{"compound": "VSTe", "space_group": "I212121", "method": "revTPSS", "near-Fermi-level density of states (DOS, window half-width ≈ 0.2 eV) [states/eV per atom]": 0.657, "electron spin polarization in an energy window around EF [%]": 99.95, "highest spin moment of any atom [μ_B]": 1.291}